Simulation summary

[DD-PBE0 on HSE06 geometries] zinc-blende GaAs (space group F-43m), Sn on Ga's site next to a vacancy of As, charge +1, spin 1/2, about Cs symmetry, nucleus: As with 3 Ga at 2.44 to 2.46 Å and 1 Sn at 2.73 Å, 5.99 Å from the atom with the most spin (remark: this charge is never the stable one): CQ(⁷⁵As) = 25.4 MHz, net spin within the atom's Voronoi cell = 0.076 electrons